[ωB97M-V/SMD//B3LYP-D4] the aqueous cleavage of the Si-O bond of Si(CH3)(OH)2-OSiH3 (a cluster model of a low-k organosilicate) by H2O2 (keeping its O-O bond), 3 further explicit waters, etchant at 1 mol/L, associative path (remark: this method missed its lab check): Gibbs energy of activation at 25 °C taken as the largest increase from the reactants or any preceding minimum = 101.7 kJ mol⁻¹, log10(k_Eyring/s⁻¹) per bond at 25 °C with 1 mol/L etchant = -5.0, log_10 of the per-bond second-order Eyring rate constant (M⁻¹ s⁻¹) at 25 °C in the dilute limit = -5.0
[r2SCAN-D4//rev-vdW-DF2] solid Os(C11H18)(cod) (C11H18 has SMILES C=C(CC(C)=C([CH2-])C)[C-](C)C), molecular solid, space group: P21/c, formula units per primitive cell: 4, packing: hypothetical, from the Ru analog (remark: the same calculation in rev-vdW-DF2 missed its lab check on differences between like compounds): ΔE_sub (static, no vibrations) = 112.4 kJ mol⁻¹, subl. enthalpy (298 K, ΔE_static − 2RT approximation) = 107.5 kJ mol⁻¹, D4 vdW part of the vibrationless sublimation energy = 77.5 kJ mol⁻¹
[r2SCAN with HSE06 band edges] Pb2ZrTiO6 (space group R3m), Ni on Zr's site (remark: this method missed its lab check on levels): zero-phonon line (ZPL) for electron capture at q = 0 = 2.80 eV, lattice relaxation energy for electron capture by the 0 charge state = 1.15 eV, mean phonon energy of the q → q − 1 electron-capture transition with q = 0 = 61 meV, classical electron capture barrier ΔEb (initial charge 0) = 0.60 eV, FWHM at 300 K of the luminescence from electron capture by a centre of charge 0 = 0.69 eV
[DD-RSH-CAM] cubic Sc₂O₃, niobium dopant on a scandium site, lattice site of multiplicity 8 and Wyckoff letter a, bonded to 6 O, bond lengths averaging 2.12 Å (remark: less sure for a partly filled d or f shell; the host's gap may be too wide): (2+/+) defect level above the top of the valence band = 4.24 eV, (2+/+) defect level below the bottom of the conduction band = 3.03 eV, (+/0) defect level above the top of the valence band = 5.24 eV, (+/0) defect level below the bottom of the conduction band = 2.03 eV, (0/−) defect level above the top of the valence band = 5.90 eV, (0/−) defect level below the bottom of the conduction band = 1.38 eV
[LAK on r2SCAN geometries] amorphous 2:1:3 indium-gallium-zinc oxide, Zn atom (bonded to 5 O at 1.99 to 2.22 Å), melt-quench model no. 3, without defects (remark: such values missed their lab check; a learned potential made the glass): C_Q (e²qQ/h) of ⁶⁷Zn = 10.2 MHz
[DFT (r2SCAN)] amorphous Ga-Zn oxide (Ga:Zn = 1:1), 13 O atoms (those within 4 Å of the defect) at an O vacancy holding one H (charge +1; as H on metal; the missing O was bonded to 1 Ga and 2 Zn; nearest metals Zn at 1.6 Å, Zn at 1.9 Å, Ga at 2.8 Å, Ga at 3.2 Å and Ga at 3.4 Å) (remark: not checked against measurements; a learned potential made the glass; includes a lasting rearrangement of the glass; without the cell's charged background, about 0.2 eV higher per unit of positive charge): average initial-state O 1s core-level binding energy shift relative to the same atoms in the defect-free structure = 0.03 eV
[r2SCAN+rVV10] polar orthorhombic (Pca21) Hf0.5Zr0.5O2 with Ba on 6.25% of the cation sites and compensating vacancies on 3.12% of the O sites, (001) film at 0% biaxial strain, one quasi-random Hf15Zr15Ba2O62 cell, single domain, axis 1 the long one and 3 along the polarization as counted from fluorite: piezoelectric tensor component e33 at fixed internal coordinates = 0.55 C/m², piezoelectric tensor component e33, internal-displacement contribution = -2.12 C/m², elastic constant C33 without internal-strain relaxation = 406 GPa
[harmonic transition-state theory on RPBE//rev-vdW-DF2] surface reaction TaNI₃(ads) + H(ads) → TaNI₂(ads) + HI(ads) on N-terminated ε-TaN(10-11) (remark: the barrier may be too low, as DFT didn't follow the whole path; the saddle is mainly another motion than the bond's breaking): common logarithm of the rate constant of the forward reaction in s⁻¹ per site, at 200 °C and unit coverages = -13.0, common logarithm of the rate constant of the forward reaction in s⁻¹ per site, at 300 °C and unit coverages = -8.3, common logarithm of the rate constant of the forward reaction in s⁻¹ per site, at 400 °C and unit coverages = -5.0
[rev-vdW-DF2] substitutional Fe on the Zr site in freestanding 1T-ZrS₂ monolayer (remark: such values missed their lab check): (2+/+) defect level above the top of the valence band = -0.62 eV, (2+/+) defect level below the bottom of the conduction band = 1.76 eV, vacuum-referenced (+2/+1) charge transition level = -7.22 eV, (−/2−) defect level above the top of the valence band = 1.34 eV, (−/2−) defect level below the bottom of the conduction band = -0.20 eV, vacuum-referenced (-1/-2) charge transition level = -5.25 eV
[rev-vdW-DF2 with HSE06 band edges] 2H-MoTe₂ (space group #194), tungsten at an interstitial site, each chemical potential set to the energy per atom of the pure element (remark: a lower state may be missing; not checked against measurements): defect formation energy E^f for a mid-gap Fermi level = 3.08 eV, stable charge state q at midgap EF = 1 e
[PBE0-D3(BJ)/SMD//B3LYP-D4] HF-induced B–O bond rupture in aqueous solution for the borosilicate glass model B(OH)₂-OSi(OH)₃, explicit solvation by 6 further H2O, 1 mol dm⁻³ etchant, associative mechanism as an alternative to the lowest route found (remark: this method missed its lab check): Gibbs energy of activation at 25 °C taken as the largest increase from the reactants or any preceding minimum = 43.5 kJ mol⁻¹
[PBE0-D3(BJ)/SMD//B3LYP-D4] HF-containing peracetic acid (aq) oxidation of the Si-Ge bond of Si(OH)₃-GeH₃ (SiGe cluster model), multi-step oxidation pathway, 3 extra explicit waters, 1 mol L⁻¹ pre-associated etchant (remark: this method missed its lab check; ωB97M-V's barriers for Ge and SiGe are far above those from measured etch rates): Gibbs energy of activation at 25 °C taken as the largest increase from the reactants or any preceding minimum = 73.5 kJ mol⁻¹, log10 of the Eyring rate constant per bond (s⁻¹) at 25 °C and 1 M preassociated etchant = -0.1